First-principles data

- Ga3IrEu2 (space group P63/mmc, No. 194): r2SCAN meta-GGA electronic density of states at the Fermi level N(EF) 0.81 per eV per atom
- Ca3AsCl3 (space group Pm-3m, No. 221): r2SCAN+rVV10 mean Bader charge on calcium atoms 1.52 e, mean Bader charge on arsenic atoms -2.00 e, mean Bader charge on chlorine atoms -0.85 e
- SmNdTl2Se4 (space group P2/m, No. 10): r2SCAN+rVV10 atomic volume 30.0 A^3/atom
- VNiNa2F7 (space group Imma, No. 74): r2SCAN+U n-type DOS effective mass 22 m_e, effective conduction band density of states (300 K) 2.7e+21 cm^-3, energy separation to the next conduction band of the same spin 0.00 eV, energy separation to the opposite-spin conduction band minimum 1.26 eV, valence-band density-of-states effective mass 16 m_e, valence-band effective DOS at room temperature 1.5e+21 cm^-3
- Pd2HfF8 (space group C2/m): r2SCAN meta-GGA T_MFA 355 K, paramagnetic Curie–Weiss temperature -331 K, bandwidth of spin-wave excitations 95 meV, maximum magnon velocity v_max 60 km s⁻¹
- VCsH2Br8 (space group P-1, No. 2): r2SCAN+rVV10 E above hull 38 meV atom⁻¹, E_coh per atom 2.67 eV/atom, ρ 4.14 g/cc
- MnCrTiP3O12 (space group R3c, No. 161): HSE06 hybrid DFT theoretical lowest direct bandgap 3.81 eV
- niobium monosulfide (NbS) (space group Pnma, No. 62): r2SCAN meta-GGA minimum Nb–S interatomic distance 2.49 Å